Calculated properties

HSE06-D3(BJ)//r²SCAN+rVV10 predicts that the reaction BCl3(g) → BCl2* + Cl* (dissociative adsorption) at the two atoms of one dimer (bare Ge and bare Ge) on Ge(001)-(2×1) with all other surface sites capped by Cl (2.56 nm² cell) (remark: not checked against measurements) has an adsorption energy before reaction, E(adsorbed) − E(separated) of -0.64 eV and a ΔE_rxn from the separated reactants to the product of -1.28 eV. HSE06-D3(BJ)//r²SCAN+rVV10 with a CCSD(T) cluster correction gives the reaction O-GaMe2* + N2O → O-GaMe(OMe)* + N2 (oxidant's insertion; following O-H* + GaMe3 → O-GaMe2* + CH4; the grafted Ga is bonded to one O and one OH of the surface) on α-cristobalite SiO2(101) with 4.9 single silanols per nm² (1.63 nm² cell) (remark: not checked against measurements) an E(pre-reaction complex) − E(surface) − E(gas-phase reactant) of -0.26 eV, a net energy change from isolated reactants to isolated products of -3.43 eV, an energy of reaction with all products still adsorbed, relative to the isolated reactants of -3.56 eV and a desorption energy of the gaseous byproduct of 0.13 eV.